Compound  System  Theory  Remark  ¹⁷O quadrupolar coupling constant C_Q [MHz]  Quadrupolar asymmetry
InGaZnO₄ in the amorphous phase  O atom (bonded to 3 Ga; 2.83 Å from the defect) at an O vacancy holding one H (charge +1; as H on metal; the missing O was bonded to 2 Ga and 1 Zn; nearest metals Ga at 1.9 Å, Zn at 2.4 Å, Ga at 2.9 Å, Ga at 3.0 Å and In at 3.5 Å)  DFT (r2SCAN)  such values missed their lab check; a learned potential made the glass  4.65  0.76